| Formula | Symmetry | Case | Method | Remark | Result |
|---|---|---|---|---|---|
| interstitial oxygen in amorphous InGaZnO4 | - | at a site where it rests at charge 0 as a peroxide ion, with O bonded to Ga at 1.86 Å, and O bonded to Zn at 2.01 Å, In at 2.15 Å | HISS | a learned potential made the glass; not checked against measurements, and a related check on crystals missed; one site in one model | (2-/0) charge transition level below the CBM 1.30 eV; (2-/0) charge transition level above the VBM 2.15 eV |
| CuAl | C2/m | substitutional Cl (Cl_Cu) in the off-centre configuration, 4i Wyckoff site of Cu, closest atom Al at a distance of 2.49 Å, unit cell with β = 125° | DFT (r2SCAN) | not checked against measurements; a host atom left its site as it relaxed | formation energy relative to the most stable Cl site in the extreme Cu-rich limit, where a native defect has zero formation energy 0.60 eV; formation energy relative to the most stable Cl site in the extreme Al-rich limit, where a native defect has zero formation energy 0.30 eV; ΔEf relative to the most stable Cl site (midpoint chemical potentials) 0.30 eV |